DFT results

## CdZnTeSe (space group #160)
r2SCAN+rVV10 results
lattice thermal conductivity along the a axis at 300 K from the Boltzmann transport equation with r2SCAN: 7.02 W/mK
component of the lattice thermal conductivity tensor along b at 300 K (DFT-r2SCAN, BTE): 7.02 W/mK
r2SCAN BTE lattice thermal conductivity along c at 300 K: 6.23 W/mK
MFP below which phonons contribute 50% of κ_lat at 300 K (r²SCAN, BTE): 102.3 nm
κL (avg., isotopically pure, 300 K, r2SCAN-BTE): 6.91 W/mK
r2SCAN BTE 4ph share of heat-carrying phonon scattering at T = 300 K: 20.8 %